Simulation summary

| Compound | Symmetry | Case | Method | Remark | Result |
|---|---|---|---|---|---|
| KBiSn$_{2}$O$_{6}$ (potassium bismuth tin oxide) | Pmm2 | - | GGA-PBE | doubtful | hole mass (harmonic mean over directions) 1.387 m_e |
| BaTiO$_{3}$ (barium titanate) | Pm$\bar{3}$m | on the lattice of PbTiO3 | WC | doubtful | hole mass (harmonic mean over directions) 1.123 m_e |
| Bi$_{2}$GeTe$_{4}$ | - | ultrathin sheet | HSE06@PBE | doubtful | electron affinity 4.14 eV |
| wurtzite cadmium sulfide | - | -2.4% uniaxial strain along [11-20] | Stillinger-Weber (force field) | - | energy relative to the unstrained cell 4.852 meV/atom; uniaxial stress, positive in tension -2.629 GPa |
| Sr2GaSbO6 | Fm-3m | +2% biaxial strain in the (110) plane, other dimensions held | RPBE | - | energy relative to the unstrained cell 9.369 meV/atom; mean in-plane stress, positive in tension 5.431 GPa |
| ordered Na$_{0.5}$Li$_{0.5}$TaO$_{3}$ | R3 | - | GGA-PBEsol | - | electron effective mass 0.87 electron masses |
| normal spinel magnesium indium oxide | - | - | GGA-PBEsol | doubtful | density 5.898 g/cm³ |
| ordered Ga$_{0.5}$Al$_{0.5}$As$_{0.5}$Sb$_{0.5}$ | Pmm2 | +1% uniaxial strain along [100] | GGA-PBE | - | volume 26.9 Å³ per atom |
| CSi$_{2}$ | Imm2 | - | PET-MAD-S 1.6 (machine-learned potential) | without LO-TO splitting | highest zone-center phonon 758 cm⁻¹ |
| Ga2PBr | R3m | - | PET-OMAD-S+D3(BJ) (machine-learned potential) | - | formation energy -0.26 eV per atom |
| CdMnO$_{2}$ (cadmium manganese oxide) | R$\bar{3}$m | - | MACE-MPA-0 (machine-learned potential) | not the ground state | volume 12.6 Å³ per atom |
| PtS$_{2}$Se$_{2}$Sn | Pm | at 8 GPa | PBE+D3(BJ) | - | longest distance from S to its first shell of neighbours 2.576 Å; change in volume -12.20 % |
| TiWO$_{5}$ (titanium tungsten oxide) | Pmn2$_{1}$ | - | GGA-PBE | - | volume 13.5 Å³ per atom |
| BeO$_{4}$Te | I$\bar{4}$ | +5.4% shear strain between [100] and [001] | GGA-PBEsol | - | static dielectric constant 5.6 |
| LaLuTa$_{2}$O$_{8}$ (lanthanum lutetium tantalum oxide) | C2 | -2.4% biaxial strain in the (100) plane | GGA-PBEsol | - | longest distance from O to its first shell of neighbours 1.959 Å; strain normal to the (100) plane 1.927 % |
| Cl$_{8}$Ge$_{3}$ | P2$_{1}$/c | -0.8% uniaxial strain along [010] | rev-vdW-DF2 | - | longest distance from Ge to its first shell of neighbours 2.483 Å; mean transverse strain 0.177 % |
| SnSi2O6 | C222 | at 5 GPa | rigid-ion Morse (force field) | - | volume 16.1 Å³ per atom |
| ordered Ge$_{0.375}$Si$_{0.625}$ | Amm2 | - | GFN1-xTB (tight binding) | - | volume 22.8 Å³ per atom |
| TiVO$_{4}$ (titanium vanadium oxide) | Pc | +0.5% uniaxial strain along [001] | GGA-PBE | - | lattice constant a 5.499 Å; lattice constant b 4.596 Å; lattice constant c 5.483 Å; density 4.313 g/cm³; mean distance to the nearest neighbour 1.850 Å; shortest distance from V to its first shell of neighbours 1.841 Å |
| La$_{2}$FeAlO$_{6}$ (lanthanum iron aluminum oxide) | P4/mmm | - | WC | doubtful: it includes the strain energy of another functional's geometry | formation energy -3.11 eV per atom |
| Cd4Zn3S7 | Imm2 | - | Stillinger-Weber (force field) | without LO-TO splitting | highest zone-center phonon 456 cm⁻¹ |
| Ni$_{3}$Cu$_{3}$Sn$_{2}$ intermetallic | Pm | +1.5% uniaxial strain along [001], other dimensions held | GGA-PBEsol | - | mean distance to the nearest neighbour 2.550 Å; shortest distance from Ni to its first shell of neighbours 2.541 Å; longest distance from Ni to its first shell of neighbours 2.849 Å |
| ordered WS$_{1.5}$Te$_{0.5}$ | Imm2 | +2.4% biaxial strain in the (010) plane | PBE+D3(BJ) | - | longest distance from W to its first shell of neighbours 2.725 Å; strain normal to the (010) plane -0.875 % |
| Cu$_{3}$Ge (copper germanide) | P$\bar{6}$m2 | +0.75% biaxial strain in the (0001) plane | GGA-PBE | - | volume 13.7 Å³ per atom |